{"formula": "MgSiAs2(101) on a BiCuS2(001) substrate", "xc": "r2SCAN+rVV10 with HSE06 band edges", "ΔEv (film relative to the substrate) [eV]": 0.68, "ΔEc (film relative to the substrate) [eV]": 1.24}
{"formula": "Rb2Se(111) on a BaPdS2(110) substrate", "xc": "r2SCAN+rVV10 with HSE06 band edges", "ΔEv (film relative to the substrate) [eV]": -0.06, "ΔEc (film relative to the substrate) [eV]": 1.37}
{"formula": "TiRe(111)/Sn2S3(001)", "xc": "r2SCAN+rVV10", "shortest distance across the interface [Å]": 2.29, "interface dipole Δ [eV]": -0.29}
{"formula": "Hf2Si(101)/Rh(100)", "xc": "r2SCAN+rVV10", "W_sep [J m⁻²]": 5.51, "shortest distance across the interface [Å]": 2.33, "contact potential difference Φ(film) − Φ(substrate) [eV]": -1.62}